Calculated properties

formula; space group; system; method; solute local moment [μ_B]; ΔM_tot (defective minus pristine cell) [μ_B]
bcc iron; No. 229; P at a substitutional site (P_Fe); RPBE; 0.0; -0.9